Ni11Ge3Si3 (space group Pmn21), compare: mixture / BEEF-vdW against the same mixture relaxed again / energy in BEEF-vdW above the mixture of its competing phases: 35 meV per atom
KCu3WS4 (space group No. 4), compare: mixture / BEEF-vdW against the same mixture relaxed again / energy in BEEF-vdW above the mixture of its competing phases: 26 meV per atom
Ru7PtB16 (space group No. 44), compare: mixture / BEEF-vdW against the same mixture relaxed again / energy in BEEF-vdW above the mixture of its competing phases: 61 meV per atom
ordered MoGe0.5Si1.5 (space group No. 99), compare: mixture / BEEF-vdW against the same mixture relaxed again / energy in BEEF-vdW above the mixture of its competing phases: 24 meV per atom
SrSc34O5N30 (space group No. 87), compare: mixture / BEEF-vdW against the same mixture relaxed again / energy in BEEF-vdW above the mixture of its competing phases: 30 meV per atom
TmPt4In (space group No. 216), compare: mixture / BEEF-vdW against the same mixture / energy in BEEF-vdW above the mixture of its competing phases: 114 meV per atom
Hf9Os4B (space group P63/mmc), compare: mixture / BEEF-vdW against the same mixture relaxed again / energy in BEEF-vdW above the mixture of its competing phases: 112 meV per atom
Ni11Ir24Sb (space group No. 47), compare: mixture / BEEF-vdW against the same mixture relaxed again / energy in BEEF-vdW above the mixture of its competing phases: 61 meV per atom
Mn4ScN5 (space group No. 166), compare: mixture / BEEF-vdW against the same mixture relaxed again / energy in BEEF-vdW above the mixture of its competing phases: 44 meV per atom
Ti2BC (space group No. 63), compare: mixture / BEEF-vdW against the same mixture relaxed again / energy in BEEF-vdW above the mixture of its competing phases: 37 meV per atom
ZrTaGa4 (space group No. 12), compare: mixture / BEEF-vdW against the same mixture relaxed again / energy in BEEF-vdW above the mixture of its competing phases: 57 meV per atom
Nd12ScMg45 (space group No. 160), compare: mixture / BEEF-vdW against the same mixture / energy in BEEF-vdW above the mixture of its competing phases: 31 meV per atom
Tb4Ga13 (space group Im-3m), compare: mixture / BEEF-vdW against the same mixture relaxed again / energy in BEEF-vdW above the mixture of its competing phases: 30 meV per atom
Zr4As3 (space group No. 220), compare: mixture / BEEF-vdW against the same mixture relaxed again / energy in BEEF-vdW above the mixture of its competing phases: 40 meV per atom
RbLa4InTe4 (space group No. 10), compare: mixture / BEEF-vdW against the same mixture relaxed again / energy in BEEF-vdW above the mixture of its competing phases: 44 meV per atom
W2ReSi6 (space group No. 69), compare: mixture / BEEF-vdW against the same mixture relaxed again / energy in BEEF-vdW above the mixture of its competing phases: 41 meV per atom